DFT results

CdZnSc4O8 (F-43m) was studied in PET-OMAD-S (machine-learned potential), where its mean atomic volume equals 12 A^3/atom.
Within hybrid DFT (HSE06), Sc₂In₂O (R-3m) (remark: doubtful: it includes the strain energy of another functional's geometry) is found to have a ΔE_f of -1.4 eV atom⁻¹.
CaRh4P3 (P4/mmm) was studied in DFT-PBEsol, where its elastic constant C33 equals 291.4 GPa, its elastic constant C44 equals 74.85 GPa, its polycrystalline Poisson's ratio ν (Hill average) equals 0.280, its isotropic aggregate V_P equals 6.243 km/s, its transverse wave speed c_T in a polycrystalline solid equals 3.451 km/s and its θ_D^el equals 467.2 K.
TaTiWMo (P4mm) was studied in PET-OMat-S (machine-learned potential), where its ΔE_f equals -0.1 eV atom⁻¹.
VHf₂WC₄ (Pmmm) was studied in hybrid DFT (HSE06), where its calculated electronic band gap equals 0.0 eV.
Within HSE06+D3(BJ), ZrNb₂Se₄Te₂ (P3m1) is found to have an electronic DOS in a window of about ±0.2 eV centered on the Fermi energy of 0.469 states/eV per atom.
Within MACE-MPA-0 (machine-learned potential), Mg₃Ni₂Pd₄Sb₃ (Imm2) is found to have a transverse wave speed c_T in a polycrystalline solid of 1.818 km/s and a θ_D^el of 239.8 K.
PbSnSSe (P2/m) was studied in PET-OMat-S (machine-learned potential), where its Voigt–Reuss–Hill shear modulus equals 23.87 GPa, its VRH-averaged elastic modulus E equals 61.09 GPa, its polycrystalline Poisson's ratio ν (Hill average) equals 0.280, its isotropic aggregate V_P equals 3.441 km/s, its transverse wave speed c_T in a polycrystalline solid equals 1.903 km/s and its θ_D^el equals 209.1 K.